formula & symmetry & functional & remark & result \\
\hline
tetragonal HoPt2Si2 & No. 129 & DFT-r2SCAN & - & energy of formation -1.16 eV/atom \\
monoclinic Gd2Re3B6 & No. 15 & DFT-r2SCAN & metallic, and in good metals electrons carry most of the heat & bulk over shear modulus 1.74; longitudinal sound speed 5.90 km/s; transverse sound speed 3.37 km/s; mean sound speed 3.74 km/s; Debye temperature 486 K; minimum lattice thermal conductivity 1.3 W/(m K) \\
trigonal Ca2Ga6Al & No. 164 & DFT-r2SCAN & - & volume 19.5 Å³/atom \\
RaFeOsO6 & P312 & r2SCAN+U & - & volume 15.4 Å³/atom \\
tetragonal ordered SrRuGe0.5Si0.5 & No. 99 & DFT-r2SCAN & - & quadrupole coupling size (Ge) 9.36 MHz; highest NQR line (Ge) 1.56 MHz; field gradient Vzz (Si) 2.12 ×10²¹ V/m²; field gradient's asymmetry (Si) 0.00 \\
LiPrO2 & P21/c & DFT-HSE06 & 4f levels left out & calculated least direct gap 5.27 eV \\
tetragonal CaMgZn2O4 & No. 121 & DFT-r2SCAN & - & mean electron mass 0.32 m_e \\
tetragonal Ca4Bi2Sb & No. 122 & r2SCAN+rVV10 & - & mean interband ε2 from 800 to 2500 nm 12 \\